rhombohedral Ga$_{2}$AlInO$_{6}$ (space group No. 146); GGA-PBEsol; crystal density: 6.239 g/cc; mean nearest-neighbour distance: 1.930 Å; lattice parameter a: 5.063 Å; lattice constant c: 13.57 Å; mean bond length at the Al site for 6-fold coordination: 1.929 Å; mean bond length at the In site for 6-fold coordination: 2.180 Å
tetragonal Na$_{3}$Cl$_{2}$Br (space group No. 139); PET-OMat-S (machine-learned potential); average volume per atom: 24.7 Å³ per atom
HgZnSiSe4 (space group I-4), neutral Si-on-Se antisite, 35-atom cell, from the pure elements; MACE-MPA-0 (machine-learned potential); defect formation enthalpy ΔH$_{f}$: 2.28 eV
(100)-oriented orthorhombic WHfO$_{4}$ surface (space group No. 31), 9.1-Å-thick slab; r²SCAN (remark: doubtful: it includes the strain energy of another functional's geometry); γ$_{surf}$: 1.13 J/m2
orthorhombic Ge$_{2}$SSe (space group No. 26), nanosheet, 1 layer thick; optB86b-vdW; electron affinity (EA): 3.45 eV
PdAgCuIn (space group P3m1), (11-20) surface, 4.6 Å film; GGA-PBE; work function φ: 4.31 eV
TiS (space group P-6m2), (11-20) surface, 9.8 Å film; optB88-vdW; work function φ: 3.97 eV
Sn$_{2}$ReWS$_{8}$, nanosheet; rev-vdW-DF2; E$_{form}$: -0.29 eV atom⁻¹
In$_{2}$Ga$_{4}$SeS$_{5}$, neutral missing Ga atom (VGa) (site 3 of 4) in a sheet, supercell size: 36 atoms; PBE+D3; work function φ: 5.58 eV
orthorhombic InGa$_{4}$P$_{5}$ (space group No. 44); PET-OMAD-S (machine-learned potential); average volume per atom: 21.1 Å³ per atom
(110)-oriented tetragonal ZrTiN$_{2}$ surface (space group No. 123), 6.6-Å-thick slab; BLYP; density of electronic states g(E) within roughly 0.2 eV on either side of the Fermi level: 0.426 states/eV per atom
Li2BrCl (space group P4/mmm); GGA-PBE; average electron effective mass: 0.40 m0
1T-TiSe$_{2}$ (space group No. 164), nanosheet, 1 layer thick; r2SCAN+rVV10; work function φ: 5.43 eV
(10$\bar{1}$0)-oriented trigonal NiCdSn$_{2}$ surface (space group No. 164), 3.7-Å-thick slab; GGA-PBE (remark: doubtful: it includes the strain energy of another functional's geometry); γ$_{surf}$: 0.65 J/m2
(10$\bar{1}$0)-oriented Fe2P-type BaCl$_{2}$ surface, 6.9-Å-thick slab; HSE06@PBE; electron affinity (EA): 1.87 eV
Zr$_{2}$InC MAX phase (space group No. 194); GGA-PBE; density of electronic states g(E) within roughly 0.2 eV on either side of the Fermi level: 0.278 states/eV per atom
Bi2Sb2SeS3Te2 (space group Pm); LDA; average volume per atom: 26.8 Å³ per atom
orthorhombic In$_{4}$Ga$_{2}$P$_{3}$Sb$_{3}$ (space group No. 25), Cd replacing In (CdIn) (site 2 of 4), 12.5% Cd-doped; LDA (remark: doubtful); M$_{tot}$ per cell: 0.000 μ_B; highest spin magnetic moment among all atomic sites: 0.000 μ_B
ZrTiSi$_{2}$, (100)-oriented film, approximately 7 Å thick, indexed in the ordered unit cell, with Hf on the outermost Ti sites; GGA-PBEsol; mean nearest-neighbour distance: 2.509 Å; vertical height h between the lowest and highest atoms: 5.748 Å; nearest-neighbor distance between a substituted site and the rest of the film: 2.591 Å
Mo3WS8 (space group Imm2), neutral S vacancy (site 3 of 4), 24-atom cell, from the pure elements; r2SCAN+rVV10 (remark: doubtful: it includes the strain energy of another functional's geometry); defect formation enthalpy ΔH$_{f}$: 3.41 eV
tetragonal BiOBr (space group P4/nmm), sheet, 2 layers; PBEsol+D3; electron affinity (EA): 4.93 eV
Al5P2As3 (space group R3m), neutral Al vacancy (site 3 of 5), 70-atom cell; GGA-PBE; average outward relaxation of the first-neighbor shell around the defect: 0.038 Å; maximum host-atom displacement: 0.177 Å
tetragonal Fe$_{3}$Co$_{2}$Ni (space group No. 123); MEAM (force field); stiffness matrix element C44: 140.0 GPa; ν (Hill average): 0.353
(11$\bar{2}$0)-oriented hexagonal Mg$_{2}$PCl surface (space group No. 187), 13.4-Å-thick slab; LDA; ionization potential (IP): 5.16 eV
(100)-oriented orthorhombic Ga$_{2}$Al$_{3}$P$_{3}$As$_{2}$ surface (space group No. 44), 4.0-Å-thick slab; PBE0@PBE; calculated E$_{g}$: 3.42 eV
(010)-oriented monoclinic In$_{2}$AlPSb$_{2}$ surface (space group No. 8), 4.4-Å-thick slab; HSE; calculated E$_{g}$: 2.12 eV
tetragonal HfZrO$_{4}$ (space group No. 115); HSE06@PBE; calculated largest spacing between adjacent energy levels near the Fermi level: 6.275 eV; calculated ε(lowest unoccupied) − ε(highest occupied): 6.275 eV
tetragonal CaH$_{2}$GeO$_{4}$ (space group No. 122); GGA-PBEsol; average electron effective mass: 0.43 m0
(11$\bar{2}$0)-oriented rhombohedral InGaMgO$_{4}$ surface (space group No. 160), 5.0-Å-thick slab; r²SCAN; calculated E$_{g}$: 2.13 eV
monoclinic In$_{2}$Ga$_{3}$AlP$_{6}$ (space group No. 8); GGA-PBEsol; E$_{form}$: -0.33 eV atom⁻¹
(001)-oriented monoclinic CoNiSi$_{2}$ surface (space group No. 4), 13.4-Å-thick slab; r²SCAN; density of electronic states g(E) within roughly 0.2 eV on either side of the Fermi level: 0.450 states/eV per atom
rock-salt TiN (space group Fm-3m); r2SCAN+rVV10; bulk modulus: 302 GPa [experiment: bulk modulus = 292 GPa]